## 1T-TiS2 (space group P-3m1), sheet, 1 layer
r2SCAN+D3(BJ) results
mean nearest-neighbour distance: 2.419 Å
vertical height h between the lowest and highest atoms: 2.815 Å
cell parameter a: 3.408 Å